r²SCAN run on Zr5W (C2/m) finished: average nearest-neighbor distance at the 8-coordinate W site = 2.863 Å